First-principles data

crystal  system  functional  remark  k_stretch(W–C) for the 4 nearest C atoms [eV/Å²]
diamond (C)  substitutional tungsten impurity, -1 charge state with 1 unpaired e⁻  r2SCAN meta-GGA  rough, as its electronic state depends on the k-points; the force constants are rough  34.8